r2SCAN with hybrid band edges predicts that the a-Ca0.8B0.2O1.1/GaN insulator-semiconductor interface (remark: a learned potential made the glass) has a VBO (barrier for holes) of 0.832 eV. r2SCAN with HSE06 band edges gives an Y3Tl gate on a-HfSiO4 (remark: a learned potential made the glass; doubtful) a Schottky barrier to the valence band of 5.07 eV. r2SCAN with hybrid band edges gives the a-Ga0.5Zr0.5O1.5N0.17/GaN insulator-semiconductor interface (remark: a learned potential made the glass) a VBO (barrier for holes) of 0.573 eV. r2SCAN with hybrid band edges predicts that the a-Ti0.9Ta0.1O1.76N0.2/4H-SiC insulator-semiconductor interface (remark: a learned potential made the glass) has a VBO (barrier for holes) of 1.379 eV. r2SCAN with HSE06 band edges predicts that a largely disordered IrLa gate on a-Al2O3, interfacial oxygen 2 nm⁻² (remark: a learned potential made the glass; doubtful) has a Schottky barrier to the valence band of 4.896 eV. r2SCAN with HSE06 band edges predicts that a Sn3Y gate on a-SiO2 (remark: a learned potential made the glass; doubtful) has a Schottky barrier to the valence band of 5.361 eV. r2SCAN with HSE06 band edges gives a crystalline ReTa gate on a-ZrO2, interfacial oxygen 4.5 nm⁻² (remark: a learned potential made the glass; doubtful) a Schottky barrier to the valence band of 3.748 eV. r2SCAN with HSE06 band edges predicts that a CoPt gate on a-Al2O3 (remark: a learned potential made the glass; doubtful) has a Schottky barrier to the valence band of 3.366 eV. r2SCAN with hybrid band edges predicts that the a-Sc0.8Al0.2O1.5/GaN insulator-semiconductor interface (remark: a learned potential made the glass) has a VBO (barrier for holes) of 0.94 eV. r2SCAN with hybrid band edges gives the a-Ta2O5/Si(100) insulator-semiconductor interface (remark: a learned potential made the glass; this method failed its lab check) a VBO (barrier for holes) of 3.79 eV and an internal photoemission threshold of 1.54 eV. When the interface of Si with Ta2O5 is measured, the valence band offset is 3.25 eV (Si's edge is the higher, film, XPS). r2SCAN with hybrid band edges gives the a-Hf2Ta2O9/4H-SiC insulator-semiconductor interface (remark: a learned potential made the glass) a VBO (barrier for holes) of 2.208 eV. r2SCAN with HSE06 band edges gives a largely disordered Sc3Tl gate on a-Al2O3, interfacial oxygen 7 nm⁻² (remark: a learned potential made the glass; doubtful) a Schottky barrier to the valence band of 5.313 eV.